Calculated properties

formula	symmetry	case	functional	remark	result
YPd4Cu2Si	R-3m	-0.75% biaxial strain in the (0001) plane	DFT-PBEsol	-	DOS near EF (about ±0.2 eV) 0.464 states/eV per atom; strain energy 1.225 meV per atom; average in-plane normal stress (+ tensile, − compressive) -1.820 GPa
LaCu₂NaAs₂	P3̄m1	-	DFT-r2SCAN	-	DOS near EF (about ±0.2 eV) 0.089 states/eV per atom
WCo5	Cmmm	-	DFT-r2SCAN	-	DOS near EF (about ±0.2 eV) 0.837 states/eV per atom; spin polarization near EF -54.80 %; maximum local spin moment 1.558 μ_B
ZrScGa4	P6/mmm	-	DFT (LDA)	-	DOS near EF (about ±0.2 eV) 0.269 states/eV per atom
MoPt2Se6	C2/m	-	rev-vdW-DF2	-	DOS near EF (about ±0.2 eV) 0.445 states/eV per atom; spin polarization near EF 8.01 %; maximum local spin moment 1.152 μ_B
Ga₂CuTi	Cmcm	on the lattice of ScCuGa2	HSE12	-	DOS near EF (about ±0.2 eV) 0.361 states/eV per atom
ZrCo₂Si₂	I4/mmm	+3% biaxial strain in the (100) plane	DFT (LDA)	-	DOS near EF (about ±0.2 eV) 0.514 states/eV per atom; strain energy 25.12 meV per atom; average in-plane normal stress (+ tensile, − compressive) 9.877 GPa
Sn₂Ba₃Ge₂	Immm	on the lattice of Ba3Ga2Ge2	DFT-PBEsol	-	DOS near EF (about ±0.2 eV) 0.540 states/eV per atom
L12 SnNi₃	-	-2.4% uniaxial strain along [001]	DFT-r2SCAN	doubtful: the average over energy may be far from the value at the Fermi level itself, and can even change the other way	DOS near EF (about ±0.2 eV) 0.646 states/eV per atom
VGdO₃	Pm3̄m	on the lattice of PrVO3	v2-sregTM	-	DOS near EF (about ±0.2 eV) 1.046 states/eV per atom; spin polarization near EF 0.81 %
Cu₂Ge₃	P6₃/mmc	on the lattice of Au2Ge3	DFT-PBEsol	-	DOS near EF (about ±0.2 eV) 0.506 states/eV per atom
In₂Cr₅Ti	P4̄m2	-	DFT-r2SCAN	doubtful	DOS near EF (about ±0.2 eV) 0.718 states/eV per atom